{"formula": "AlGaN₂", "sg": "P3m1, no. 156", "xc": "PET-OMAD-S+D3(BJ) (machine-learned potential)", "energy relative to the Cm order with 56% unlike pairs [meV/atom]": 2.830}
{"formula": "MgO₂Zn", "sg": "Cm, no. 8", "case": "Cm chemical order, 50% hetero-pairs", "xc": "rigid-ion Morse (force field)", "energy relative to the Cm order with 56% unlike pairs [meV/atom]": 0.289}